Simulation summary

[PBE] MoWHO5 in Imm2, far pair: shortest distance between the two H atoms = 3.799 Å